Formula & Symmetry & Case & Theory & Result \\
\hline
hexagonal SnInPd$_{6}$ & P$\bar{6}$m2 & - & r2SCAN & density of states within about 0.4 eV of the Fermi level 0.457 states/eV per atom \\
L12 AlNi$_{3}$ & - & substitutional Au on the Al site, 1-in-8 replacement & PBEsol+SOC & density of states within about 0.4 eV of the Fermi level 1.095 states/eV per atom; largest spin moment on one atom 0.265 μB; largest orbital moment on one atom, in size 0.033 μB \\